Computed values

rhombohedral LiVSe$_{2}$(11$\bar{2}$0) (#160), 16.8 Å slab by r2SCAN+rVV10 => VBM depth below vacuum 4.7 eV
triclinic Ge$_{6}$SSe$_{3}$Te$_{2}$ (#1), Bi on the Te site (Bi$_{Te}$) (site 2 of 2), substituted fraction x = 1/8 by HSE06 hybrid DFT => calculated E$_{LUMO}$ − E$_{HOMO}$ 0.000 eV
chalcopyrite zinc tin phosphide, Ru on the Zn site (Ru$_{Zn}$), substituted fraction x = 1/8 by PET-MAD-S 1.6 (machine-learned potential) => substitutional energy 1.4 eV
tetragonal Ti$_{2}$Ni$_{4}$CdGa (#123), Al on the Ga site (Al$_{Ga}$), substituted fraction x = 1/4 by r2SCAN meta-GGA => a 4.210 Å, cell parameter along the c axis 5.972 Å, ⟨d$_{NN}$⟩ (dopant site, 8-fold coordination) 2.519 Å, ΔV/V (per-atom volumes) -0.027 %
hexagonal Sc$_{2}$Al (#194), In on the Al site (In$_{Al}$), with 8.33% indium by r2SCAN meta-GGA => electronic DOS in a window of about ±0.4 eV centered on the Fermi energy 1.023 states/eV per atom
orthorhombic ordered In$_{0.5}$Ga$_{0.5}$Se (#25), two-dimensional (2D) nanosheet, layer number N = 1 by HSE06+D3 => calculated VBM–CBM gap 2.4 eV
VCr7 (I4/mmm), (100) surface, 10.0 Å film by r2SCAN+rVV10 => electronic DOS in a window of about ±0.2 eV centered on the Fermi energy 0.792 states/eV per atom
trigonal Zr$_{8}$In$_{2}$C$_{3}$N$_{3}$ (#164), neutral Zr-on-In antisite defect (Zr$_{In}$), 48-atom supercell by MS-PBEl => electronic DOS in a window of about ±0.4 eV centered on the Fermi energy 0.344 states/eV per atom